- Fe5PdPt4 in P2/m, #10: HSE12s theoretical energy band gap 0.0 eV
- Br2Cs in C2/m, #12: CAM-B3LYP (remark: doubtful: the step to a band edge, which was taken from another method's bands, may not hold here) theoretical energy band gap 5.8 eV
- AuMg6Zn(100) in I4/mmm, #139, d_slab = 6.8 Å: HSE06 theoretical energy band gap 0.0 eV
- C14 TiCr2 in P63/mmc, (10-10) surface, 12.5 Å film: vdW-DF2 theoretical energy band gap 0.0 eV
- tetragonal CsAuBr3 perovskite in I4/mmm, (100) surface, 3.8 Å film: PBEsol theoretical energy band gap 0.5 eV [experimental value: bulk CsAuBr3 (I4/mmm): band gap 1.6 eV]
- AlCo3Cu3 in Cm, #8: LDA theoretical energy band gap 0.0 eV
- HIOPb(010) in Pnma, #62, d_slab = 4.2 Å: sX-LDA theoretical energy band gap 3.1 eV
- In3MgY4(100) in I4/mmm, #139, d_slab = 7.9 Å: HSE06 theoretical energy band gap 0.0 eV